Formula	Space group	Case	Functional	Remark	a-axis lattice thermal conductivity of a single 100 nm grain [W/m-K]	Lattice thermal conductivity along the b axis within a single 100 nm grain [W/m-K]	Lattice thermal conductivity along the c axis within a single 100 nm grain [W/m-K]
Gd4Si3S12	R3c	at 300 K	r2SCAN meta-GGA	-	0.42	0.42	0.79
NbHfLaO₆	P3̄1c, trigonal	at a temperature of 300 K	r2SCAN meta-GGA	-	3.0	3.0	2.4
PdZn₂O₄	P4₁22, tetragonal	at a temperature of 300 K	r2SCAN meta-GGA	-	6.1	6.1	6.9
GdVO₄ (gadolinium vanadate)	P4/nbm, tetragonal	at a temperature of 600 K	r2SCAN meta-GGA	-	3.0	3.0	3.0
SrTeO₃ (strontium tellurite)	P2₁/c, monoclinic	at a temperature of 600 K	r2SCAN meta-GGA	-	0.84	1.2	1.1
Be₂MgP₂	P3̄m1, trigonal	at a temperature of 300 K	r2SCAN meta-GGA	-	11	11	7.8
α-lithium aluminate	-	at a temperature of 600 K	r2SCAN meta-GGA	-	12	12	4.4
CaHfV2O8	I-4m2	at 300 K	r2SCAN meta-GGA	-	3.5	3.5	4.1
Pm2O3	P-3m1	at 300 K	r2SCAN meta-GGA	-	4.3	4.3	3.9
SnCdAsP	R3m, rhombohedral	at a temperature of 300 K	r2SCAN+rVV10	metallic, and in good metals electrons carry most of the heat; the lattice part leaves out scattering by electrons, so may be too high	5.3	5.3	2.8
Sr2MgBiSb	Cmc21	at 600 K	r2SCAN+rVV10	-	0.95	0.57	0.70
SrB₂S₄	P2₁/c, monoclinic	at a temperature of 600 K	r2SCAN meta-GGA	-	0.81	1.3	1.4
Ho₂O₂S (holmium oxysulfide)	P3̄m1, trigonal	at a temperature of 600 K	r2SCAN meta-GGA	-	6.0	6.0	3.1
Zn2MnO3	Cc	at 300 K	r2SCAN+U	-	14	14	15
MgAgPO₄	I4̄, tetragonal	at a temperature of 300 K	r2SCAN meta-GGA	-	1.5	1.5	1.4
SnGa₄Sb₂Se	I4̄2m, tetragonal	at a temperature of 300 K	r2SCAN+rVV10	-	5.3	5.3	4.0